| compound | system | functional | remark | ¹⁷O QCC (C_Q) [MHz] |
|---|---|---|---|---|
| a-InGaZnO4 (cooling rate 270 K/ps) | O atom (bonded to 2 Ga and 1 Zn; 2.87 Å from the defect) at an O vacancy holding one H (charge -1; as H on metal; the missing O was bonded to 2 In, 1 Ga and 1 Zn; nearest metals In at 1.9 Å, Ga at 1.9 Å, Zn at 2.0 Å, In at 2.7 Å and Ga at 3.6 Å) | HSE06 on r2SCAN geometries | such values missed their lab check; a learned potential made the glass; it may ionize in a larger cell; metals trap two of the electrons, and in HSE06 such forms are almost never as stable as charge +1 | 5.90 |